[MVS] RbCsO in F-43m: conduction-band effective mass = 0.38 m_e
[DSH] ilmenite-type LiTaO₃ in R-3, #148: theoretical minimum direct energy gap = 7.580 eV [expt.: LiTaO3 (R3c): smallest direct gap = 4.9 eV (298 K)]
[PET-OMAD-S (machine-learned potential)] MgCdSi₂Sb₂As₂ in C2, #5: transverse sound velocity vt of the polycrystalline aggregate = 2.205 km/s, elastic-constant Debye temperature TD = 246.5 K
[DFT-PBEsol] Al₃BN₂As₂ in P3m1, #156: formation energy from the elements = -0.5 eV/atom
[DFT-PBEsol] TaVC in P31m, #157: DOS within ~0.2 eV of EF = 0.471 states/eV per atom, GH = 140.9 GPa, E_Hill = 360.2 GPa, elastic constant C11 = 457.8 GPa, elastic constant C12 = 187.1 GPa, elastic constant C13 = 171.3 GPa
[PET-OMAD-S (machine-learned potential)] CuAg₂C₃N₃S₃ in Cm, #8: transverse sound velocity vt of the polycrystalline aggregate = 1.678 km/s, elastic-constant Debye temperature TD = 209.0 K
[G0W0+BSE] AuAlS₂ in P4₂/m, #84: electron–hole binding energy of the lowest direct excitonic state = 0.493 eV, index of refraction at 589 nm (excitons included) = 2.308
[DFT-HSE06] Na₂CdZn₃AlGaO₈ in P1, #1: formation energy from the elements = -1.8 eV/atom
[DFT-r2SCAN] Pd₄Ga in Cmmm, #65: crystal density = 10.41 g/cm3, average distance from each atom to its closest neighbor = 2.495 Å, unit-cell edge length a = 3.997 Å, length of lattice vector b = 10.09 Å, lattice parameter c = 3.919 Å, ⟨dNN⟩ (Ga site, 8-fold coordination) = 2.496 Å
[DFT-PBEsol] FeAl in Imma, +2% biaxial strain in the (001) plane: minimum optical phonon frequency ω_min at the Γ point (imaginary modes negative) = 162.8 cm-1
[DFT-HSE06] Ru₂Co₃Ag in P4/mmm, #123 (remark: doubtful: it relaxed to a cell whose proportions differ from the given one's by over 8%): DOS within ~0.2 eV of EF = 0.328 states/eV per atom, spin polarization near the Fermi level = -22.48 %, GH = 61.81 GPa, E_Hill = 163.2 GPa, elastic constant C11 = 268.3 GPa, elastic constant C12 = 66.40 GPa
[LC-ωPBE] In₃GaAs₄ in P-4m2, #115, +1.5% (110) biaxial strain, out-of-plane dimension fixed: strain energy = 6.212 meV atom⁻¹, direction-averaged in-plane stress σip (positive for tension) = 2.523 GPa